Relaxed structures from a DFT study of these cases:
- a regular Si-Si bond with added H near the interface of SiO2 on Si0.75Ge0.25(001) strained to Si
- a regular Si-Si bond near the interface of SiO2 on Si0.75Ge0.25(001) strained to Si

They can include metastable forms and reference structures, such as a clean host or a free molecule. Learned potentials proposed many of the starting structures, and made any amorphous part.

A periodic cell (Ge20H7O69Si113, net moment 1 μB), relaxed in r2SCAN:
209
Lattice="10.8886 0 0 0 10.8886 0 0.5327 0.1803 30.2467" pbc="T T T"
O 2.809 8.197 0.137
O 8.327 2.71 0.233
Si 4.397 4.109 0.636
Si 1.649 7.106 0.579
Si 3.929 9.319 0.612
Si 1.269 1.29 0.713
Si 7.44 7.374 0.731
Si 9.13 9.099 0.715
Si 7.247 1.572 0.752
Si 9.437 3.783 0.82
Si 2.797 5.41 1.822
Si 8.306 5.521 1.942
Si 0.081 8.199 1.941
Si 5.571 8.196 1.917
Si 2.814 0.034 1.952
Si 5.676 2.762 2.043
Si 8.281 10.841 2.067
Si 0.038 2.618 2.171
Si 4.191 6.764 3.229
Si 4.206 1.392 3.301
Si 1.492 4.073 3.302
Si 9.689 6.798 3.346
Si 1.455 9.543 3.317
Si 6.991 4.143 3.376
Si 6.842 9.543 3.378
Si 9.601 1.265 3.49
Si 2.851 8.153 4.621
Si 2.862 2.746 4.678
Si 8.294 2.735 4.75
Ge 0.121 5.4 4.734
Ge 5.512 5.428 4.712
Si 8.283 8.174 4.675
Ge 0.102 10.8 4.812
Ge 5.492 10.893 4.759
Ge 1.502 1.375 6.103
Ge 6.912 1.387 6.145
Si 9.644 4.036 6.141
Si 4.173 4.056 6.126
Ge 1.518 6.816 6.101
Ge 6.929 6.822 6.096
Si 4.136 9.477 6.1
Si 9.591 9.452 6.164
Si 5.523 2.727 7.517
Si 10.995 2.694 7.509
Si 2.843 5.417 7.507
Si 8.276 5.405 7.468
Si 10.982 8.123 7.505
Si 5.524 8.163 7.477
Si 2.814 10.845 7.48
Si 8.265 10.855 7.515
Si 4.147 1.341 8.822
Si 6.926 4.065 8.849
Si 9.619 6.748 8.84
Si 1.46 9.488 8.848
Si 9.625 1.336 8.866
Si 1.481 4.032 8.851
Si 4.191 6.8 8.858
Si 6.884 9.493 8.855
Si 2.84 2.691 10.222
Si 8.284 2.722 10.217
Ge 10.959 5.348 10.229
Ge 5.543 5.405 10.247
Si 8.26 8.112 10.177
Si 2.842 8.167 10.219
Ge 5.465 10.851 10.215
Ge 10.964 10.817 10.255
Ge 1.499 1.323 11.646
Ge 6.857 1.384 11.571
Si 4.177 4.022 11.628
Ge 1.493 6.752 11.579
Si 9.568 9.415 11.595
Si 9.617 4.005 11.677
Ge 6.943 6.788 11.667
Si 4.134 9.51 11.669
Si 10.943 8.043 12.938
Si 8.162 10.802 12.86
Si 10.991 2.644 13.028
Si 5.521 2.722 13.044
Si 2.859 5.388 12.985
Si 5.535 8.185 12.994
Si 8.288 5.372 13.063
Si 2.799 10.84 13.111
Si 9.531 1.19 14.198
Si 1.505 4.032 14.343
Si 4.208 6.805 14.312
Si 1.34 9.392 14.331
Si 4.201 1.363 14.443
Si 6.903 4.053 14.432
Si 9.646 6.732 14.421
Si 6.888 9.526 14.371
Si 10.408 10.316 15.503
Si 8.279 2.545 15.631
Si 8.606 8.486 15.61
Si 2.741 8.062 15.656
Si 2.925 2.811 15.793
Ge 11.021 5.32 15.815
Ge 5.711 5.664 15.771
Ge 5.543 10.871 15.875
O 10.963 0.159 16.859
O 2.04 1.925 16.878
Si 9.988 3.458 16.907
Si 4.103 4.489 17.046
Si 3.895 9.538 17.018
Si 1.738 6.511 17.117
Si 7.215 1.146 17.189
Si 0.519 1.634 17.377
O 2.912 5.478 17.607
Ge 7.223 7.598 17.62
H 2.944 10.456 17.702
O 8.238 10.894 17.802
H 9.526 3.833 18.262
O 6.769 2.105 18.434
O 4.887 3.93 18.358
O 1.133 7.197 18.472
O 10.014 8.911 18.533
Si 5.299 8.649 18.616
Si 8.462 9.461 18.56
O 0.478 1.47 18.973
Si 6.247 3.484 19.102
O 7.409 4.632 19.083
O 9.672 6.331 19.264
Si 10.687 7.616 19.271
Si 8.047 6.11 19.401
O 5.705 10.017 19.464
O 4.816 7.561 19.756
H 8.155 9.608 19.978
Si 10.94 1.26 20.492
O 5.819 3.181 20.62
O 9.326 1.115 20.731
O 11.07 8.097 20.773
O 7.798 6.378 20.997
Si 5.57 10.462 21.024
O 0.708 10.749 21.01
O 4.634 0.867 21.176
O 0.583 2.566 21.249
O 3.227 3.025 21.274
Si 4.573 7.676 21.366
Si 4.702 2.443 21.527
O 7.024 10.838 21.607
O 3.055 7.228 21.692
Si 10.962 9.429 21.702
O 1.55 4.96 21.776
O 4.881 9.213 21.801
Si 8.581 0.233 21.886
Si 1.788 3.348 21.963
O 9.394 9.723 22.029
O 5.553 6.703 22.193
Si 7.057 6.168 22.426
Si 2.362 6.084 22.606
O 7.055 4.613 22.899
O 5.211 2.668 23.048
O 0.851 9.181 23.087
O 8.688 1.043 23.27
O 3.536 5.279 23.378
O 1.709 2.825 23.482
O 7.722 7.046 23.613
O 1.437 6.733 23.75
Si 6.249 3.595 23.879
H 2.2 3.274 24.179
Si 0.712 8.079 24.257
O 10.065 7.723 24.512
Si 8.088 1.259 24.744
O 7.216 2.623 24.731
O 5.42 4.489 24.947
Si 3.967 5.182 24.924
Si 8.605 7.257 24.952
O 7.188 10.849 25.157
O 2.821 4.237 25.587
O 4.026 6.643 25.59
O 1.36 8.634 25.607
O 9.344 1.459 25.74
O 8.692 5.843 25.754
O 8.008 8.426 25.911
O 5.475 8.85 25.951
H 2.833 10.641 26.086
Si 6.91 9.594 26.155
O 0.768 2.732 26.387
Si 4.566 7.712 26.68
Si 2.173 9.49 26.709
Si 10.169 2.265 26.865
Si 2.047 3.598 26.857
O 9.355 3.631 27.204
Si 8.957 5.206 27.22
O 3.299 8.479 27.334
O 3.102 2.627 27.596
O 5.266 4.175 27.662
O 6.942 10.21 27.657
O 1.632 4.822 27.813
O 5.418 6.86 27.774
O 1.139 10.023 27.834
O 10.17 6.052 27.914
O 5.365 1.463 27.955
O 10.355 1.223 28.1
O 7.596 5.356 28.071
Si 4.56 2.831 28.255
Si 6.014 5.46 28.339
Si 6.149 0.255 28.713
Si 0.568 5.56 28.776
Si 11.01 10.803 28.815
O 9.899 9.759 29.382
O 1.361 6.771 29.491
H 7.689 7.324 29.543
O 5.097 10.213 29.523
O 7.211 0.964 29.689
O 4.418 3.113 29.844
O 10.912 4.478 29.837
H 2.326 2.391 29.949
O 5.754 5.374 29.943
O 0.889 0.371 30.157

A periodic cell (Ge20H7O69Si113, charge -1), relaxed in r2SCAN:
209
Lattice="10.8886 0 0 0 10.8886 0 0.5327 0.1803 30.2467" pbc="T T T"
O 2.804 8.2 0.14
O 8.319 2.711 0.237
Si 4.396 4.117 0.635
Si 1.646 7.105 0.586
Si 3.924 9.323 0.62
Si 1.271 1.292 0.71
Si 7.442 7.384 0.745
Si 9.133 9.109 0.732
Si 7.241 1.57 0.758
Si 9.432 3.784 0.824
Si 2.801 5.417 1.836
Si 5.569 8.206 1.929
Si 2.814 0.042 1.961
Si 5.673 2.771 2.048
Si 8.31 5.527 1.952
Si 0.084 8.205 1.954
Si 8.281 10.851 2.084
Si 10.924 2.618 2.172
Si 4.193 6.777 3.247
Si 4.204 1.402 3.317
Si 1.491 4.076 3.312
Si 1.457 9.554 3.332
Si 6.991 4.154 3.387
Si 9.689 6.806 3.362
Si 6.84 9.552 3.397
Si 9.602 1.279 3.508
Si 2.857 8.171 4.643
Si 2.863 2.758 4.699
Ge 5.521 5.446 4.731
Si 8.283 8.184 4.696
Si 8.298 2.756 4.769
Ge 0.127 5.412 4.751
Ge 0.11 10.819 4.829
Ge 5.497 10.909 4.781
Ge 1.506 1.392 6.138
Si 4.179 4.075 6.144
Ge 1.523 6.834 6.122
Ge 6.932 6.837 6.132
Si 4.14 9.497 6.129
Ge 6.918 1.41 6.167
Si 9.649 4.057 6.169
Si 9.595 9.472 6.177
Si 11 2.719 7.545
Si 5.531 2.753 7.542
Si 2.856 5.44 7.528
Si 8.287 5.425 7.509
Si 10.987 8.15 7.523
Si 5.529 8.188 7.514
Si 2.828 10.868 7.52
Si 8.278 10.88 7.533
Si 4.166 1.374 8.862
Si 9.627 1.357 8.905
Si 1.498 4.062 8.88
Si 6.935 4.078 8.89
Si 4.191 6.822 8.896
Si 9.633 6.784 8.872
Si 1.461 9.51 8.879
Si 6.896 9.532 8.88
Si 8.277 8.164 10.205
Si 2.859 2.728 10.262
Si 8.282 2.729 10.274
Ge 5.559 5.434 10.282
Ge 10.984 5.39 10.258
Si 2.834 8.189 10.261
Ge 5.497 10.896 10.26
Ge 10.984 10.854 10.295
Si 9.579 9.465 11.639
Ge 1.522 1.362 11.69
Ge 6.873 1.397 11.684
Si 9.645 4.035 11.686
Si 4.197 4.059 11.678
Ge 1.49 6.786 11.656
Ge 6.957 6.84 11.684
Si 4.136 9.553 11.681
Si 2.886 5.427 13.048
Si 8.328 5.425 13.047
Si 10.927 8.099 12.997
Si 5.532 8.236 13
Si 8.207 10.819 12.978
Si 11.007 2.688 13.059
Si 5.515 2.762 13.134
Si 2.825 10.871 13.152
Si 9.595 1.24 14.276
Si 1.541 4.043 14.39
Si 6.953 4.146 14.431
Si 4.225 6.884 14.361
Si 1.339 9.447 14.355
Si 6.886 9.506 14.428
Si 9.629 6.782 14.463
Si 4.19 1.381 14.551
Si 8.35 2.692 15.632
Si 2.762 8.165 15.702
Si 10.742 10.645 15.713
Ge 11.085 5.414 15.8
Ge 5.76 5.73 15.777
Si 8.286 8.197 15.784
Si 3.014 2.935 15.913
Ge 5.62 10.916 15.923
O 0.969 0.823 16.331
Si 10.052 3.619 16.944
Si 4.229 4.565 17.01
Si 1.824 6.543 17.133
Si 3.943 9.623 17.069
Si 7.337 1.255 17.151
Si 0.77 1.986 17.427
O 2.284 2.592 17.392
Ge 6.91 7.189 17.443
Si 9.227 9.659 17.382
O 8.546 0.293 17.648
O 3.053 5.563 17.571
H 3.027 10.568 17.767
O 5.026 4.021 18.322
H 9.599 4.013 18.292
H 8.15 9.04 18.328
O 10.444 9.031 18.355
O 6.807 2.087 18.454
O 1.199 7.024 18.556
Si 5.324 8.573 18.578
O 0.353 1.282 18.819
Si 6.326 3.483 19.101
O 7.551 4.551 19.17
O 9.585 6.535 19.165
Si 10.754 7.681 19.185
Si 8.01 6.12 19.349
O 5.876 9.89 19.427
O 4.76 7.549 19.752
Si 10.921 1.259 20.383
O 5.827 3.191 20.601
O 9.325 1.177 20.72
O 11.109 8.12 20.713
Si 5.619 10.439 20.926
O 4.659 0.844 21.01
O 0.63 2.621 20.989
O 7.753 6.411 20.953
O 0.704 10.796 21.001
O 3.241 3.004 21.241
Si 4.713 2.4 21.449
Si 4.559 7.703 21.352
Si 10.948 9.444 21.622
O 7.032 10.881 21.555
O 1.574 4.989 21.666
O 3.04 7.288 21.72
Si 8.588 0.234 21.82
Si 1.775 3.37 21.827
O 4.901 9.239 21.762
O 9.356 9.697 21.845
O 5.524 6.723 22.199
Si 7.027 6.17 22.38
Si 2.335 6.102 22.556
O 7.007 4.608 22.849
O 5.212 2.586 22.985
O 0.771 9.202 23.049
O 8.733 0.939 23.265
O 1.564 2.855 23.344
O 3.486 5.276 23.348
O 7.714 7.014 23.589
O 1.364 6.725 23.683
Si 6.225 3.55 23.805
H 2.047 3.272 24.064
Si 0.67 8.085 24.203
O 10.033 7.741 24.523
O 7.23 2.597 24.641
Si 8.088 1.226 24.704
O 5.37 4.405 24.89
Si 3.94 5.146 24.88
Si 8.576 7.244 24.933
O 7.167 10.84 25.151
O 2.778 4.222 25.55
O 1.365 8.634 25.539
O 4.043 6.597 25.569
O 9.321 1.452 25.731
O 8.684 5.835 25.746
O 7.957 8.401 25.897
O 5.435 8.851 25.948
Si 6.878 9.585 26.144
H 2.834 10.621 26.098
O 0.756 2.715 26.375
Si 4.545 7.685 26.658
Si 2.151 9.46 26.678
Si 2.034 3.589 26.836
Si 10.153 2.253 26.851
O 9.349 3.625 27.197
Si 8.953 5.202 27.212
O 3.257 8.427 27.304
O 3.102 2.632 27.578
O 5.27 4.175 27.65
O 6.92 10.203 27.649
O 1.621 4.808 27.803
O 5.409 6.857 27.764
O 1.1 9.985 27.795
O 10.169 6.046 27.907
O 5.361 1.466 27.96
O 10.345 1.21 28.085
O 7.595 5.359 28.068
Si 4.556 2.837 28.247
Si 6.012 5.461 28.331
Si 6.142 0.252 28.714
Si 0.565 5.55 28.772
Si 11.01 10.793 28.797
O 9.899 9.768 29.398
O 1.362 6.755 29.496
O 5.087 10.214 29.524
H 7.692 7.335 29.556
O 7.207 0.955 29.694
O 4.412 3.128 29.834
O 10.901 4.47 29.831
O 5.751 5.378 29.935
H 2.332 2.414 29.967
O 0.93 0.369 30.111

A periodic cell (Ge20H7O69Si113, charge +1), relaxed in r2SCAN:
209
Lattice="10.8886 0 0 0 10.8886 0 0.5327 0.1803 30.2467" pbc="T T T"
O 2.822 8.204 0.15
O 8.335 2.717 0.245
Si 4.412 4.121 0.632
Si 1.664 7.109 0.587
Si 3.942 9.327 0.622
Si 1.288 1.288 0.704
Si 9.148 9.109 0.74
Si 7.258 1.573 0.757
Si 9.45 3.787 0.828
Si 7.46 7.384 0.751
Si 2.821 5.423 1.837
Si 5.589 8.211 1.932
Si 2.834 0.048 1.962
Si 5.691 2.776 2.047
Si 8.329 5.532 1.958
Si 0.103 8.21 1.958
Si 8.301 10.857 2.088
Si 0.057 2.619 2.171
Si 4.213 6.783 3.248
Si 4.223 1.411 3.315
Si 1.511 4.08 3.309
Si 1.478 9.561 3.333
Si 7.009 4.158 3.388
Si 9.709 6.813 3.365
Si 6.86 9.558 3.397
Si 9.624 1.285 3.509
Si 2.88 8.18 4.64
Si 2.886 2.768 4.698
Ge 0.148 5.418 4.748
Ge 5.542 5.454 4.731
Si 8.306 8.194 4.697
Ge 5.516 0.029 4.777
Si 8.321 2.763 4.768
Ge 0.135 10.827 4.831
Ge 1.532 1.402 6.138
Si 4.201 4.086 6.144
Ge 1.545 6.841 6.115
Ge 6.954 6.846 6.132
Si 4.164 9.506 6.126
Ge 6.94 1.416 6.161
Si 9.672 4.066 6.166
Si 9.618 9.483 6.178
Si 0.136 2.73 7.541
Si 5.559 2.764 7.535
Si 8.313 5.436 7.507
Si 2.877 5.454 7.525
Si 5.553 8.2 7.513
Si 11.013 8.159 7.516
Si 2.858 10.88 7.519
Si 8.3 10.892 7.531
Si 4.202 1.385 8.86
Si 9.646 1.376 8.9
Si 1.522 4.074 8.876
Si 6.959 4.089 8.885
Si 4.213 6.837 8.893
Si 9.66 6.798 8.867
Si 1.487 9.521 8.869
Si 6.924 9.54 8.881
Si 2.893 2.744 10.25
Si 8.302 8.167 10.205
Si 8.31 2.751 10.276
Ge 5.582 5.446 10.271
Ge 11.011 5.406 10.253
Si 2.857 8.207 10.257
Ge 5.542 10.917 10.265
Ge 11.002 10.863 10.276
Si 9.607 9.477 11.628
Ge 1.541 1.376 11.655
Ge 6.918 1.419 11.702
Si 4.23 4.071 11.67
Si 9.66 4.072 11.688
Ge 1.523 6.793 11.652
Ge 6.982 6.836 11.681
Si 4.174 9.57 11.666
Si 11.061 2.736 13.023
Si 2.927 5.439 13.043
Si 10.931 8.091 12.984
Si 5.564 8.244 12.981
Si 8.26 10.827 12.994
Si 5.548 2.791 13.14
Si 8.336 5.433 13.083
Si 2.865 10.914 13.113
Si 9.642 1.325 14.257
Si 1.428 9.418 14.277
Si 1.563 4.077 14.386
Si 4.278 6.888 14.352
Si 6.888 9.532 14.414
Si 4.194 1.428 14.536
Si 6.971 4.145 14.493
Si 9.64 6.801 14.49
Si 10.825 10.661 15.54
Si 8.346 2.641 15.695
Si 2.796 8.137 15.681
Ge 11.099 5.424 15.802
Ge 5.765 5.748 15.84
Si 8.238 8.195 15.8
Si 3.043 3.002 15.906
Ge 5.589 10.929 15.882
O 1.107 0.727 16.439
H 1.891 0.229 16.788
Si 10.045 3.637 16.938
Si 3.989 9.583 17.045
Si 4.215 4.609 17.085
Si 1.813 6.569 17.133
Si 9.37 9.717 17.097
Si 7.29 1.155 17.165
O 2.314 2.573 17.396
Si 0.778 2.074 17.496
Ge 6.917 7.179 17.517
O 3.019 5.591 17.657
H 3.024 10.535 17.721
O 8.366 10.898 17.653
H 9.695 3.942 18.342
O 5.019 3.963 18.34
O 1.107 7.218 18.443
O 10.008 8.966 18.402
O 6.805 2.006 18.464
Si 5.33 8.58 18.636
O 11.196 1.264 18.796
Si 6.323 3.41 19.116
O 7.557 4.474 19.123
O 9.586 6.419 19.17
Si 10.63 7.672 19.175
Si 8.008 6.027 19.389
O 5.911 9.887 19.453
O 4.733 7.556 19.768
Si 10.912 1.267 20.399
O 5.849 3.138 20.615
O 9.322 1.209 20.736
O 11.029 8.149 20.661
O 0.674 2.633 20.918
O 4.636 0.825 21.01
O 7.748 6.326 20.968
Si 5.625 10.442 20.963
O 0.692 10.789 20.965
O 3.259 3.014 21.231
Si 4.553 7.693 21.385
Si 4.711 2.378 21.476
O 1.581 4.997 21.65
Si 10.921 9.452 21.62
O 7.029 10.923 21.567
O 3.031 7.294 21.735
Si 1.789 3.382 21.816
O 4.922 9.226 21.779
Si 8.583 0.274 21.856
O 9.339 9.731 21.852
O 5.527 6.698 22.189
Si 7.018 6.126 22.416
Si 2.327 6.1 22.575
O 6.986 4.568 22.869
O 5.206 2.552 23.005
O 0.778 9.18 23.012
O 8.737 0.978 23.288
O 1.544 2.837 23.309
O 3.479 5.271 23.352
O 7.714 6.987 23.594
O 1.341 6.719 23.683
Si 6.206 3.521 23.845
H 1.98 3.247 24.065
Si 0.661 8.089 24.201
O 10.015 7.773 24.495
Si 8.087 1.219 24.744
O 7.208 2.578 24.684
O 5.345 4.389 24.903
Si 3.919 5.137 24.895
Si 8.58 7.236 24.943
O 7.179 10.813 25.144
O 2.748 4.211 25.538
O 1.362 8.657 25.518
O 4.032 6.592 25.57
O 8.723 5.826 25.742
O 9.318 1.444 25.763
O 7.945 8.377 25.907
O 5.428 8.846 25.949
H 2.838 10.628 26.098
Si 6.874 9.57 26.153
O 0.754 2.705 26.388
Si 4.534 7.683 26.662
Si 2.148 9.47 26.674
Si 2.031 3.581 26.846
Si 10.153 2.253 26.88
O 9.352 3.627 27.216
Si 8.966 5.207 27.221
O 3.243 8.425 27.298
O 3.114 2.635 27.577
O 6.926 10.201 27.649
O 5.279 4.179 27.653
O 1.629 4.808 27.807
O 5.397 6.859 27.769
O 1.093 9.991 27.787
O 10.179 6.05 27.919
O 5.376 1.471 27.965
O 10.348 1.218 28.118
O 7.599 5.383 28.055
Si 4.567 2.841 28.249
Si 6.017 5.468 28.331
Si 6.155 0.256 28.716
Si 0.579 5.556 28.778
Si 11.018 10.791 28.807
O 9.91 9.764 29.409
O 1.38 6.759 29.502
O 5.101 10.219 29.531
H 7.711 7.331 29.562
O 7.224 0.953 29.699
O 4.421 3.132 29.839
O 10.921 4.478 29.844
O 5.768 5.383 29.938
H 2.343 2.41 29.958
O 0.95 0.355 30.122

A periodic cell (Ge20H7O69Si113, charge +1), relaxed in r2SCAN:
209
Lattice="10.8886 0 0 0 10.8886 0 0.5327 0.1803 30.2467" pbc="T T T"
O 8.329 2.704 0.245
O 2.814 8.191 0.156
Si 4.394 4.111 0.637
Si 1.656 7.094 0.594
Si 3.933 9.313 0.634
Si 1.282 1.27 0.712
Si 9.137 9.096 0.748
Si 7.248 1.562 0.757
Si 9.446 3.773 0.829
Si 7.449 7.371 0.758
Si 2.81 5.412 1.849
Si 5.581 8.198 1.942
Si 2.827 0.035 1.974
Si 5.681 2.765 2.047
Si 8.324 5.518 1.961
Si 0.094 8.197 1.962
Si 8.288 10.846 2.092
Si 0.05 2.606 2.174
Si 4.218 1.399 3.323
Si 1.502 4.067 3.319
Si 4.205 6.771 3.258
Si 1.469 9.547 3.34
Si 7.001 4.146 3.39
Si 9.701 6.8 3.372
Si 6.852 9.546 3.406
Si 9.614 1.274 3.513
Si 2.88 2.757 4.707
Ge 5.537 5.442 4.738
Si 2.872 8.169 4.651
Si 8.3 8.183 4.706
Si 8.314 2.752 4.774
Ge 0.141 5.407 4.758
Ge 0.125 10.817 4.835
Ge 5.511 10.907 4.787
Ge 1.523 1.389 6.144
Ge 1.54 6.83 6.126
Ge 6.948 6.835 6.14
Si 4.157 9.496 6.137
Ge 6.936 1.406 6.171
Si 4.196 4.075 6.151
Si 9.665 4.054 6.176
Si 9.614 9.473 6.185
Si 5.555 2.754 7.544
Si 2.875 5.443 7.535
Si 8.307 5.426 7.517
Si 5.548 8.189 7.523
Si 11.009 8.151 7.525
Si 2.848 10.87 7.527
Si 8.298 10.882 7.54
Si 11.021 2.72 7.552
Si 4.191 1.378 8.864
Si 9.645 1.364 8.912
Si 1.521 4.064 8.886
Si 6.955 4.08 8.897
Si 4.21 6.826 8.906
Si 9.656 6.79 8.874
Si 1.484 9.509 8.885
Si 6.922 9.531 8.888
Si 8.301 8.16 10.216
Si 2.892 2.737 10.264
Si 8.308 2.741 10.287
Ge 5.579 5.436 10.289
Ge 11.01 5.402 10.258
Si 2.856 8.195 10.273
Ge 5.531 10.906 10.261
Ge 11.001 10.854 10.294
Si 9.601 9.467 11.646
Ge 1.545 1.367 11.671
Ge 6.898 1.409 11.696
Si 4.226 4.065 11.693
Si 9.665 4.066 11.692
Ge 1.516 6.783 11.667
Ge 6.984 6.829 11.694
Si 4.177 9.563 11.676
Si 11.057 2.728 13.031
Si 10.94 8.092 13.006
Si 5.566 8.236 12.996
Si 8.231 10.82 12.987
Si 2.918 5.431 13.067
Si 8.344 5.425 13.09
Si 2.871 10.901 13.125
Si 5.549 2.779 13.157
Si 9.618 1.311 14.226
Si 1.433 9.423 14.299
Si 1.566 4.052 14.414
Si 4.27 6.89 14.369
Si 6.889 9.523 14.435
Si 6.985 4.137 14.502
Si 9.654 6.782 14.504
Si 4.204 1.408 14.553
Si 10.867 10.728 15.526
Si 8.375 2.642 15.702
Si 2.807 8.157 15.706
Ge 11.111 5.409 15.836
Ge 5.766 5.738 15.835
Si 8.246 8.169 15.813
Si 3.063 2.973 15.931
Ge 5.587 10.912 15.913
O 1.018 0.799 16.39
Si 10.049 3.638 17.01
Si 9.396 9.727 17.033
Si 4.229 4.6 17.093
Si 1.837 6.57 17.141
Si 3.952 9.619 17.097
Si 7.309 1.154 17.155
Si 0.818 2.052 17.365
O 2.332 2.59 17.444
Ge 6.898 7.18 17.513
O 8.402 10.903 17.644
O 3.04 5.588 17.672
H 3.023 10.552 17.799
O 5.049 3.964 18.349
H 9.696 3.939 18.412
O 10.141 9.085 18.38
O 6.859 2.016 18.468
O 1.13 7.213 18.463
H 0.355 0.128 18.572
Si 5.326 8.589 18.624
O 0.351 1.081 18.799
Si 6.365 3.42 19.108
O 7.587 4.5 19.132
O 9.568 6.526 19.162
Si 10.662 7.73 19.157
Si 8 6.068 19.384
O 5.941 9.886 19.452
O 4.747 7.572 19.782
Si 10.936 1.296 20.489
O 5.904 3.136 20.614
O 0.753 2.695 20.721
O 11.06 8.209 20.651
O 9.357 1.276 20.792
Si 5.639 10.46 20.942
O 4.639 0.839 20.986
O 7.754 6.337 20.977
O 0.717 10.829 21.038
O 3.304 3.058 21.182
Si 4.743 2.391 21.449
Si 4.576 7.721 21.393
O 7.037 10.981 21.545
O 1.613 5.053 21.569
Si 1.829 3.444 21.708
Si 10.922 9.465 21.654
O 3.047 7.35 21.762
O 4.96 9.252 21.788
O 9.34 9.767 21.832
Si 8.577 0.305 21.877
O 5.528 6.707 22.202
Si 7.02 6.131 22.421
Si 2.332 6.133 22.55
O 6.982 4.572 22.879
O 5.2 2.557 22.99
O 0.752 9.193 23.051
O 1.474 2.85 23.162
O 8.734 0.98 23.317
O 3.452 5.273 23.335
O 1.307 6.715 23.644
O 7.715 6.987 23.602
Si 6.191 3.524 23.844
H 1.877 3.21 23.962
Si 0.648 8.073 24.219
O 10.005 7.764 24.521
O 7.184 2.575 24.69
Si 8.059 1.216 24.768
O 5.314 4.385 24.893
Si 3.884 5.127 24.883
Si 8.566 7.228 24.961
O 7.152 10.804 25.143
O 2.71 4.19 25.504
O 1.371 8.614 25.532
O 3.992 6.577 25.572
O 9.283 1.433 25.793
O 8.705 5.818 25.757
O 7.931 8.375 25.915
O 5.411 8.824 25.937
H 2.821 10.607 26.098
Si 6.849 9.559 26.156
O 0.734 2.684 26.371
Si 4.519 7.663 26.66
Si 2.141 9.45 26.688
Si 2.009 3.57 26.828
Si 10.14 2.242 26.896
O 9.349 3.622 27.228
Si 8.956 5.199 27.238
O 3.241 8.414 27.313
O 3.097 2.634 27.562
O 5.27 4.163 27.649
O 6.895 10.194 27.648
O 1.601 4.8 27.781
O 5.391 6.839 27.754
O 1.076 9.972 27.786
O 10.165 6.048 27.933
O 5.348 1.458 27.971
O 10.35 1.209 28.13
O 7.587 5.365 28.068
Si 4.546 2.833 28.249
Si 6.003 5.452 28.334
Si 6.134 0.248 28.724
Si 0.571 5.543 28.779
Si 11.011 10.775 28.818
O 9.898 9.753 29.414
O 1.384 6.738 29.502
O 5.089 10.209 29.542
H 7.697 7.322 29.569
O 7.213 0.95 29.693
O 4.395 3.13 29.836
O 10.917 4.458 29.839
O 5.745 5.375 29.938
H 2.331 2.387 29.958
O 0.95 0.33 30.127
